DFT results

formula & space group & theory & remark & formation energy [eV per atom] & measured \\
\hline
WHfSe3Te & P3m1 & r2SCAN+rVV10 & - & -0.72 & - \\
PtHfS₂Se₂ & P3̄m1, trigonal & r2SCAN+D3(BJ) & - & -1.16 & - \\
CaGeTeSe & P2/m, monoclinic & WC & - & -0.91 & - \\
InSc₂N₃ & Cmcm, orthorhombic & r2SCAN+SOC & doubtful: it includes the strain energy of another functional's geometry & -1.40 & - \\
SrCuCl4 & I4/mcm & r2SCAN & not the ground state & -1.76 & - \\
VHf₃C₂N₂ & P4mm, tetragonal & MACE-MPA-0 (machine-learned potential) & - & -1.20 & - \\
NiFeSe2 & P-4m2 & r2SCAN-L & not the ground state; doubtful: it includes the strain energy of another functional's geometry & -0.26 & - \\
YLaRb₂Te₄ & P2/m, monoclinic & r2SCAN & - & -1.72 & - \\
CoAgSeS & Cm, monoclinic & MACE-MPA-0+D3(BJ) (machine-learned potential) & - & -0.29 & - \\
Li2TeIBr5 & Cm & rVV10 & - & -1.14 & - \\
InGaBaS₄ & P4/nbm, tetragonal & r2SCAN+rVV10 & - & -1.38 & - \\
Au₅Co & Cmmm, orthorhombic & r2SCAN & not the ground state & 0.07 & - \\
Sc5AuS8 & F-43m & PBEsol & - & -1.70 & - \\
ordered Sc₀.₂₅In₀.₅Ga₀.₂₅N & Pmm2, orthorhombic & RPA@r2SCAN & - & -0.45 & - \\
PtNi₃Ti₄Ge₄ & P4̄3m, cubic & LDA & - & -0.79 & - \\
Ti2Ru & P-3m1 & WC & - & -0.46 & - \\
AuLaSi & Pmma, orthorhombic & PBEsol & - & -0.78 & - \\
PtIrGe & P6̄2m, hexagonal & PBEsol & - & -0.15 & - \\
quicklime (CaO) & Cmcm, orthorhombic & OFR2 & - & -2.95 & CaO (cubic, Fm-3m): formation enthalpy = -151.9 kcal/mol \\
MgCd3STe3 & Pm & r2SCAN & - & -0.74 & - \\
ordered Mg₀.₂Hg₀.₂Zn₀.₆Te & R3m, rhombohedral & PBEsol & - & -0.41 & - \\
Mg2CdTeSe2 & Cc & SevenNet-0 (machine-learned potential) & - & -0.94 & - \\
AgPtZr₄ & P4/mmm, tetragonal & optB86b-vdW & doubtful: it includes the strain energy of another functional's geometry & -0.43 & - \\
GaMg₂PN₄ & Pmn2₁, orthorhombic & PBEsol+D3(BJ) & doubtful: it includes the strain energy of another functional's geometry & -1.01 & - \\